{"compound": "triclinic calcium triphosphide", "space_group": "P-1", "method": "r²SCAN", "rms displacement along one axis at 298 K (Ca) [Å]": 0.105, "rms displacement along one axis at 298 K (P) [Å]": 0.091}
{"compound": "tetragonal Sm2O2Te", "space_group": "I4/mmm", "method": "r²SCAN", "rms displacement along one axis at 298 K (Sm) [Å]": 0.074, "rms displacement along one axis at 298 K (O) [Å]": 0.080, "rms displacement along one axis at 298 K (Te) [Å]": 0.107}
{"compound": "tetragonal gadolinium vanadate", "space_group": "P4/nbm", "method": "r²SCAN", "rms displacement along one axis at 298 K (Gd) [Å]": 0.067, "rms displacement along one axis at 298 K (V) [Å]": 0.068, "rms displacement along one axis at 298 K (O) [Å]": 0.084}
{"compound": "monoclinic BaSr4O5", "space_group": "C2/m", "method": "r²SCAN", "rms displacement along one axis at 298 K (Ba) [Å]": 0.084, "rms displacement along one axis at 298 K (Sr) [Å]": 0.080, "rms displacement along one axis at 298 K (O) [Å]": 0.093}
{"compound": "orthorhombic CaGa2Te4", "space_group": "Cccm", "method": "r²SCAN+rVV10", "rms displacement along one axis at 298 K (Ca) [Å]": 0.143, "rms displacement along one axis at 298 K (Ga) [Å]": 0.114, "rms displacement along one axis at 298 K (Te) [Å]": 0.114}
{"compound": "orthorhombic Mg3HgO4", "space_group": "Cmmm", "method": "r²SCAN", "rms displacement along one axis at 298 K (Mg) [Å]": 0.079, "rms displacement along one axis at 298 K (Hg) [Å]": 0.073, "rms displacement along one axis at 298 K (O) [Å]": 0.083}
{"compound": "cubic BaSrAgBi", "space_group": "F-43m", "method": "r²SCAN+rVV10", "rms displacement along one axis at 298 K (Ba) [Å]": 0.122, "rms displacement along one axis at 298 K (Sr) [Å]": 0.128, "rms displacement along one axis at 298 K (Ag) [Å]": 0.180, "rms displacement along one axis at 298 K (Bi) [Å]": 0.118}
{"compound": "orthorhombic BaErCuSe3", "space_group": "Cmcm", "method": "r²SCAN+rVV10", "rms displacement along one axis at 298 K (Ba) [Å]": 0.106, "rms displacement along one axis at 298 K (Er) [Å]": 0.088, "rms displacement along one axis at 298 K (Cu) [Å]": 0.119, "rms displacement along one axis at 298 K (Se) [Å]": 0.091}
{"compound": "trigonal Cs3GdSb2O6", "space_group": "P-3m1", "method": "r²SCAN", "rms displacement along one axis at 298 K (Cs) [Å]": 0.120, "rms displacement along one axis at 298 K (Gd) [Å]": 0.084, "rms displacement along one axis at 298 K (Sb) [Å]": 0.086, "rms displacement along one axis at 298 K (O) [Å]": 0.117}
{"compound": "orthorhombic Hg2GeO4", "space_group": "Fddd", "method": "r²SCAN+rVV10", "rms displacement along one axis at 298 K (Hg) [Å]": 0.107, "rms displacement along one axis at 298 K (Ge) [Å]": 0.092, "rms displacement along one axis at 298 K (O) [Å]": 0.118}
{"compound": "fluorite-type PtGa2", "space_group": "Fm-3m", "method": "r²SCAN", "rms displacement along one axis at 298 K (Pt) [Å]": 0.117, "rms displacement along one axis at 298 K (Ga) [Å]": 0.114}
{"compound": "CaMnSe2", "space_group": "R-3m", "method": "r²SCAN", "rms displacement along one axis at 298 K (Ca) [Å]": 0.099, "rms displacement along one axis at 298 K (Mn) [Å]": 0.120, "rms displacement along one axis at 298 K (Se) [Å]": 0.092}
{"compound": "LaAlO3", "space_group": "Cmcm", "method": "r²SCAN", "rms displacement along one axis at 298 K (La) [Å]": 0.070, "rms displacement along one axis at 298 K (Al) [Å]": 0.068, "rms displacement along one axis at 298 K (O) [Å]": 0.086}
{"compound": "tetragonal MgZn3Se4", "space_group": "I-42m", "method": "r²SCAN", "rms displacement along one axis at 298 K (Mg) [Å]": 0.114, "rms displacement along one axis at 298 K (Zn) [Å]": 0.114, "rms displacement along one axis at 298 K (Se) [Å]": 0.099}
{"compound": "tetragonal gadolinium thiophosphate", "space_group": "I41/acd", "method": "r²SCAN", "rms displacement along one axis at 298 K (Gd) [Å]": 0.099, "rms displacement along one axis at 298 K (P) [Å]": 0.094, "rms displacement along one axis at 298 K (S) [Å]": 0.112}
{"compound": "cubic Tm3Au3Sb4", "space_group": "I-43d", "method": "r²SCAN", "rms displacement along one axis at 298 K (Tm) [Å]": 0.096, "rms displacement along one axis at 298 K (Au) [Å]": 0.096, "rms displacement along one axis at 298 K (Sb) [Å]": 0.084}
{"compound": "tetragonal In2SeS2", "space_group": "I41md", "method": "r²SCAN+rVV10", "rms displacement along one axis at 298 K (In) [Å]": 0.149, "rms displacement along one axis at 298 K (Se) [Å]": 0.197, "rms displacement along one axis at 298 K (S) [Å]": 0.144}
{"compound": "mixed-valence perovskite CsAuBr3", "method": "r²SCAN+rVV10", "rms displacement along one axis at 298 K (Cs) [Å]": 0.188, "rms displacement along one axis at 298 K (Au) [Å]": 0.127, "rms displacement along one axis at 298 K (Br) [Å]": 0.168}
{"compound": "brownmillerite Sr2In2O5", "space_group": "Ima2", "method": "r²SCAN", "rms displacement along one axis at 298 K (Sr) [Å]": 0.089, "rms displacement along one axis at 298 K (In) [Å]": 0.075, "rms displacement along one axis at 298 K (O) [Å]": 0.100}
{"compound": "Mg2CoH5", "space_group": "P4/nmm", "method": "r²SCAN", "rms displacement along one axis at 298 K (Mg) [Å]": 0.093, "rms displacement along one axis at 298 K (Co) [Å]": 0.068, "rms displacement along one axis at 298 K (H) [Å]": 0.160}
{"compound": "TaBe3", "space_group": "R-3m", "method": "r²SCAN", "rms displacement along one axis at 298 K (Ta) [Å]": 0.049, "rms displacement along one axis at 298 K (Be) [Å]": 0.073}
{"compound": "tetragonal Mg2Rh5GaB2", "space_group": "P4/mbm", "method": "r²SCAN", "rms displacement along one axis at 298 K (Mg) [Å]": 0.085, "rms displacement along one axis at 298 K (Rh) [Å]": 0.062, "rms displacement along one axis at 298 K (Ga) [Å]": 0.064, "rms displacement along one axis at 298 K (B) [Å]": 0.074}
{"compound": "tetragonal Ba3InS4Cl", "space_group": "I4/mcm", "method": "r²SCAN+rVV10", "rms displacement along one axis at 298 K (Ba) [Å]": 0.115, "rms displacement along one axis at 298 K (In) [Å]": 0.096, "rms displacement along one axis at 298 K (S) [Å]": 0.121, "rms displacement along one axis at 298 K (Cl) [Å]": 0.160}
{"compound": "cubic double perovskite Ba2YIrO6", "method": "r²SCAN", "rms displacement along one axis at 298 K (Ba) [Å]": 0.086, "rms displacement along one axis at 298 K (Y) [Å]": 0.059, "rms displacement along one axis at 298 K (Ir) [Å]": 0.051, "rms displacement along one axis at 298 K (O) [Å]": 0.092}